DFT results

β-Si<sub>3</sub>N<sub>4</sub> (0001) surface without adsorbates, C atom (in C2H5S; bonded to 2 H, C and S) of reacted EtSH (split into C2H5S (on N and Si) and H (on Si)), coverage 0.67 per nm² by r2SCAN on r2SCAN+rVV10 geometries (remark: the surface is metastable, as it has a lower form; other products may be lower) → ground-state q<sub>Bader</sub>(C) -0.16 e, final-state Bader charge of C, including the core-hole charge -1.10 e, gain in QTAIM electron population of the adsorbate due to the core hole (exaggerates the charge transfer) 0.35
hydroxylated α-Al2O3(0001), with 15.3 bridging OH per nm², C atom (bonded to 3 H and Al; one of 2 alike) of intact adsorbed AlMe2Cl, coverage 0.73 per nm² by r2SCAN on r2SCAN+rVV10 geometries → ground-state q<sub>Bader</sub>(C) -0.72 e, final-state Bader charge of C, including the core-hole charge -1.37 e, gain in QTAIM electron population of the adsorbate due to the core hole (exaggerates the charge transfer) 0.09, max–min spread in initial-state C 1s chemical shifts among like atoms 0.14 eV